Calculated properties

Ca0.5Pb0.5TiO3/BaZr0.5Ti0.5O3 on CaHfO3(001); a dielectric-dependent hybrid + SOC; hole barrier from Ca0.5Pb0.5TiO3 into BaZr0.5Ti0.5O3 1.322 eV; calculated Eg(Ca0.5Pb0.5TiO3) 2.351 eV; calculated Eg(BaZr0.5Ti0.5O3) 4.118 eV
CuNb gate on zirconia; r²SCAN with HSE06 band edges (remark: a learned potential made the glass; doubtful); p-type Schottky barrier 3.884 eV
Pm-3m ZrIr3(110) on Ia-3 Gd2O3(110); r²SCAN+rVV10 with HSE06 band edges (remark: this method failed a lab check: a barrier's change between two metals on one substrate; 4f levels left out); n-type Schottky barrier 2.06 eV; p-type Schottky barrier 3.33 eV
Tm on 4H-SiC(0001); DFT (r2SCAN); interfacial energy per unit area (γ_int) 0.33 J m⁻²
C_Ge or C_Si substitutional defect at the PtSi(110)/Si0.5Ge0.5(111) interface, 1.25×10¹⁴ per cm²; DFT (r2SCAN) (remark: another sort of site lies lower; an idealized interface; this method failed its lab check); impurity segregation energy (interface minus bulk Si0.5Ge0.5) -1.43 eV; impurity segregation energy (interface minus bulk PtSi) -3.83 eV; energy of partitioning from Si0.5Ge0.5 into PtSi 2.40 eV
Imm2 Cu2SnTe3(010) on Pa-3 PtAs2(110); r²SCAN+rVV10; shortest nearest-neighbour distance across the interface 2.39 Å; interface dipole -0.57 eV
Pm-3m HfRu(110) on P21/m Bi2In4S9(001); r²SCAN+rVV10 (remark: this method failed a lab check: work of separation); work of separation W_sep 2.58 J m⁻²
Fm-3m CaF2(110) on monolayer MoS2; r²SCAN+rVV10 (remark: an idealized interface; this method failed its lab check); clamped-ion inverse interface capacitance 9.9 m²/F; EOT adder in the frozen-ion approximation 3.4 Å